When Mo₂HfWS₅Se₃ [Pm] is calculated with GFN1-xTB (tight binding) (remark: doubtful: it relaxed to a cell whose proportions differ from the given one's by over 8%), the bulk modulus is 48 GPa. When SnSi$_{4}$CGe$_{4}$ [Imm2, No. 44] is calculated with PBE, the bulk modulus is 78 GPa.